First-principles data

r²SCAN run on Ba2In (space group Pnma), (100) surface, ending in Ba over Ba and In finished: shift of the outer Ba atoms toward the vacuum, relative to the slab midplane = -0.13 Å
r²SCAN run on ZrNbO4 (space group C2/m), (100) surface, ending in O over Nb, O and O finished: shift of the outer O atoms toward the vacuum, relative to the slab midplane = -0.17 Å
r²SCAN run on LaRu3B2 (space group P6/mmm), (10-10) slab, terminated by half a layer of LaRu over B finished: shift of the outer Ru atoms toward the vacuum, relative to the slab midplane = -0.30 Å, shift of the outer La atoms toward the vacuum, relative to the slab midplane = -0.36 Å
r2SCAN+rVV10 run on Eu3Bi2S4F4 (space group I4/mmm), (1 0 1) slab, terminated by F over Eu and S finished: shift of the outer F atoms toward the vacuum, relative to the slab midplane = -0.01 Å
r2SCAN+rVV10 run on AgBSe2 (space group P-1), (-1 1 1) slab, terminated by Ag over Se finished: shift of the outer Ag atoms toward the vacuum, relative to the slab midplane = -0.78 Å
r²SCAN run on KNa2BN2 (space group I4/mmm), (1 0 1) slab, terminated by half a layer of K over Na finished: shift of the outer K atoms toward the vacuum, relative to the slab midplane = -0.35 Å
r²SCAN run on HfAu4In (space group C2/m), (001) surface, ending in half a plane of In over Au finished: shift of the outer In atoms toward the vacuum, relative to the slab midplane = -0.04 Å
r²SCAN run on TiRuSi (space group Pnma), (101) surface, ending in Si over Ti finished: shift of the outer Si atoms toward the vacuum, relative to the slab midplane = 0.02 Å
r²SCAN run on perovskite CaRuO3, (0 0 1) slab, terminated by 2 O over O finished: shift of the outer O atoms toward the vacuum, relative to the slab midplane = -0.16 Å
r²SCAN run on orthorhombic PdSn, (1 0 0) slab, terminated by Sn over Pd finished: shift of the outer Sn atoms toward the vacuum, relative to the slab midplane = -0.08 Å
r²SCAN run on Ga7AlO12 (space group P-1), (0 0 1) slab, terminated by O over 2 Ga, O and 2 O finished: shift of the outer O atoms toward the vacuum, relative to the slab midplane = 0.01 Å
r²SCAN run on cubic PbTiO3, (3 1 0) slab, terminated by half a layer of O over PbTiO finished: shift of the outer O atoms toward the vacuum, relative to the slab midplane = -0.08 Å
r²SCAN run on BaCaCuO3 (space group C2/m), (1 1 -1) slab, terminated by Ca over 2 O finished: shift of the outer Ca atoms toward the vacuum, relative to the slab midplane = -0.37 Å
r²SCAN run on Li2CuO2 (space group Immm), (011) surface, ending in Li over O finished: shift of the outer Li atoms toward the vacuum, relative to the slab midplane = -0.12 Å
r²SCAN run on Y3NbO7 (space group P-1), (1 0 2) slab, terminated by O over O and O finished: shift of the outer O atoms toward the vacuum, relative to the slab midplane = 0.00 Å
r²SCAN run on InAl3N4 (space group Cm), (0 1 0) slab, terminated by InAl3N4 over InAl3N4 finished: shift of the outer In atoms toward the vacuum, relative to the slab midplane = 0.11 Å